At the r²SCAN+rVV10 with independent particles and HSE06's gap level, Li4Ca3V2N6 [C2/m] (gap: HSE06, wavelength: 589, thickness: 500) shows a high-frequency dielectric constant ε_∞ in the independent-particle approximation of 7.02.
According to DFT-PBE, FeRhSn [F-43m] has a net magnetic moment μ of 1.0 Bohr magnetons per atom.
According to DFT-HSE06, LiBi2SbO6 [R3] has a volume per atom of 14 Å³ per atom.
According to DFT-r2SCAN, Na3BiZnS4 [R3m] has a clamped-ion permittivity ε_∞ computed with the r2SCAN functional of 6.10.
At the DFT-PBEsol level, LiCuZr2S4 [P2/m] shows a formation enthalpy of -1.4 eV atom⁻¹.
According to r²SCAN+rVV10, Th3Sn2Se8 [R-3m] has a crystallographic density D_x of 5.66 g/cm^3, a formation energy ΔE_cp relative to the most competing phases of 123 meV/atom and an atomisation energy per atom of 5.10 eV atom⁻¹.
According to a fit to the RPA's screening (on r²SCAN's bands), GeCl2 [Pnma] has a range-separation parameter of 1.24 Å⁻¹.
At the r²SCAN+U level, La2NiO4 [P4/nmm] shows a crystallographic density D_x of 6.70 g/cm^3 and a formation energy ΔE_cp relative to the most competing phases of 28 meV/atom. Measurements on La2NiO4 (Fmmm) find a density of 7.02 g/cm³ (powder, 298 K, from literature cell parameters, X-ray density).
According to DFT-HSE06, Ba2Be2HfO6 [R-3m] has a theoretical energy gap of 6.3 eV.
According to DFT-r2SCAN, KNaGeB3 [R-3m] has a formation enthalpy of -0.1 eV atom⁻¹.
At the DFT-r2SCAN level, LaCuTe [Pnma] shows a crystallographic density D_x of 6.59 g/cm^3, an atomisation energy per atom of 4.35 eV atom⁻¹ and an electronic DOS g(E_F) of 0.092 per eV per atom.
According to DFT-r2SCAN, B3O4F [Pna21] has a volume per atom of 8 Å³ per atom.
At the DFT-r2SCAN level, Cu11S8 [R3m] shows a crystallographic density D_x of 5.23 g/cm^3, a formation energy ΔE_cp relative to the most competing phases of 37 meV/atom, an atomisation energy per atom of 3.73 eV atom⁻¹ and an electronic DOS g(E_F) of 0.61 per eV per atom.
According to DFT-r2SCAN, RbPaS3 [C2/m] has a crystallographic density D_x of 4.51 g/cm^3, a formation energy ΔE_cp relative to the most competing phases of 70 meV/atom and an atomisation energy per atom of 4.92 eV atom⁻¹.
At the DFT-r2SCAN level, RbAlW2O8 [P-1] shows a volume per atom of 14 Å³ per atom.
According to r²SCAN+rVV10, Cs7Sn2Cl11 [Pmm2] has a formation enthalpy of -2.0 eV atom⁻¹.
At the DFT-PBE level, CoZnGa2 [P4_2/mnm] shows a volume per atom of 16 Å³ per atom.
According to r²SCAN+rVV10, GeTeSe [Cc] has a formation enthalpy of -0.2 eV atom⁻¹.
At the DFT-r2SCAN level, Pd3Pt3Sn2Si [P-62m] shows a crystallographic density D_x of 13.23 g/cm^3, a formation energy ΔE_cp relative to the most competing phases of 17 meV/atom, an atomisation energy per atom of 5.10 eV atom⁻¹ and an electronic DOS g(E_F) of 0.18 per eV per atom.
According to DFT-HSE06, Hf4Ta2O13 [C2] has a theoretical smallest direct band-gap energy E_g,dir of 4.95 eV, a crystallographic density D_x of 10.58 g/cm^3 and a formation energy ΔE_cp relative to the most competing phases of 23 meV/atom.
At the r²SCAN+rVV10 level, B2H5Cl [P21] shows a crystallographic density D_x of 1.05 g/cm^3, a formation energy ΔE_cp relative to the most competing phases of 6 meV/atom and an atomisation energy per atom of 3.43 eV atom⁻¹.
According to DFT-r2SCAN, Y2Mg3N4 [P3m1] has a formation enthalpy of -1.3 eV atom⁻¹.
According to DFT-PBE, SrZrMoO6 [P2_12_12] has a formation enthalpy of -2.8 eV atom⁻¹.
According to r²SCAN+U, Li2MnSnO4 [P2/c] has a volume per atom of 10 Å³ per atom.
At the r²SCAN+rVV10 level, Zn(OH)2·3H2O [Cc] shows a volume per atom of 7 Å³ per atom.
At the DFT-r2SCAN level, MoBP [P6_3/mmc] shows a theoretical energy gap of 0.0 eV.
At the HSEsol level, Mg3Ti2O7 [P-1] shows a theoretical energy gap of 4.9 eV.
At the DFT-r2SCAN level, Gd2Au2In [P4/mbm] shows a modulus of rigidity (G) of 34 GPa and a modulus of elasticity of 90 GPa.
According to DFT-r2SCAN, chalcopyrite CuGaSe2 [I-42d] has a clamped-ion permittivity ε_∞ computed with the r2SCAN functional of 9.61. In experiments on it, the electronic permittivity is 7.3 (chalcopyrite, from refractive index squared).
At the HSEsol level, BaBeSi2Te6 [P1] shows a theoretical smallest direct band-gap energy E_g,dir of 1.69 eV and a crystallographic density D_x of 5.05 g/cm^3.
According to HSEsol, KInTe [Cmcm] has a theoretical energy gap of 0.3 eV.
At the DFT-r2SCAN level, ScWIr2B2 [P-62m] shows a formation enthalpy of -0.7 eV atom⁻¹.